r²SCAN gives the (11-20) facet of SnTaS4 (P3m1) a surface energy of 0.61 J m⁻².
r²SCAN gives the (100) facet of ScGa3N4 (Pmn21) a surface energy of 1.77 J m⁻².
r²SCAN gives the (201) facet of danburite (CaSi2B2O8) a surface energy of 0.85 J m⁻².
r2SCAN+rVV10 predicts that the (011) facet of orthorhombic AgInS2 has a surface energy of 0.57 J m⁻².
r²SCAN predicts that the (100) facet of ZnBeS2 (F-43m) has a surface energy of 0.87 J m⁻².
r²SCAN predicts that the (10-13) surface of Pt8Zn (P-3m1) has a surface energy of 1.79 J m⁻².
r2SCAN+rVV10 gives the (100) surface of NaSc3O5 (C2/m) a surface energy of 0.87 J m⁻².
r²SCAN predicts that the (021) surface of LiSiB6 (Cmce) (remark: may be polar) has a surface energy of 2.52 J m⁻².
r²SCAN predicts that the (10-1) facet of Hf3Sn2O8 (Pc) has a surface energy of 0.95 J m⁻².
GGA-PBEsol predicts that the (100) facet of Pt4Ge2SiB (P21) has a surface energy of 0.97 J m⁻².
r²SCAN predicts that the (213) facet of MgPt2Zn (I4/mmm) has a surface energy of 1.64 J m⁻².
r²SCAN predicts that the (021) facet of Pd3Pb3Bi4 (Cmcm) (remark: perhaps lowered by a distortion) has a surface energy of 0.53 J m⁻².
r²SCAN gives the (102) facet of TlAlAs2 (I-42d) a surface energy of 0.59 J m⁻².
r²SCAN predicts that the (0001) surface of Nb6As7 (P-6m2) has a surface energy of 0.89 J m⁻².
r2SCAN+rVV10 predicts that the (10-10) surface of La4Ir11 (P-3m1) has a surface energy of 2.19 J m⁻².
r²SCAN predicts that the (51-1) facet of Ga9Ge2BiAs6 (C2) has a surface energy of 0.65 J m⁻².
r2SCAN+rVV10 gives the (3-10) facet of Cd2Be3Se4S (P1) a surface energy of 0.54 J m⁻².
r²SCAN gives the (131) facet of CoGa2Al (Cmcm) a surface energy of 1.33 J m⁻².
r2SCAN+rVV10 gives the (110) facet of Rh2InAl (Fm-3m) a surface energy of 1.70 J m⁻².
r²SCAN gives the (10-1) facet of Y2AlGe (P21/m) a surface energy of 0.92 J m⁻².
r2SCAN+rVV10 gives the (001) facet of CuSbAs2 (I-42d) a surface energy of 0.63 J m⁻².
r²SCAN gives the (100) facet of Ag6GeO4(SO4) (I41/amd) a surface energy of 0.53 J m⁻².
r²SCAN gives the (110) facet of TaGa2Al (I4/mmm) a surface energy of 1.49 J m⁻².
r²SCAN predicts that the (011) facet of Sr11CaGdBi11Cu12S36 (Pm) has a surface energy of 0.42 J m⁻².